Simulation summary

## Na2PdC2 in P-3m1, (0001)-plane biaxial strain: +2%, cell clamped out of plane
PBE results
mean electron effective mass: 0.24 m_e

## cubic BaTiO3 in Pm-3m, +1% isotropic strain within the (001) plane
PBE results
mean electron effective mass: 0.62 m_e
experiment: BaTiO3 (P4mm): electron mass 6.5 m_e (n-type)

## Mg2CdSnO4 in P4mm
LDA results
remark: doubtful: the gap is so narrow that the bands may be inverted
mean electron effective mass: 0.21 m_e

## Al2BN3 in P6_3mc, under an applied pressure of 12 GPa
GLLB-SC results
mean electron effective mass: 0.52 m_e